First-principles data

| compound | theory | minimum adatom–Al distance in the ground-state adsorption geometry [Å] | height h at the preferred adsorption site, above the top atom of the clean surface [Å] | Bader partial charge at the energetically preferred site [e] | Hirshfeld spin moment (absolute value) of the adsorbed atom at its global-minimum adsorption site [μB] |
|---|---|---|---|---|---|
| isolated Cl adatom on Al(110) | r2SCAN+rVV10 | 2.15 | 2.35 | -0.86 | 0.00 |